Compound  Symmetry  Method  ⟨V_Bader⟩(Pd) [Å3]  ⟨V_Bader⟩(V) [Å3]  ⟨V_Bader⟩(Te) [Å3]
Pd₂VTe₆  Pnnm, No. 58  r2SCAN+rVV10  18.6  11.8  29.3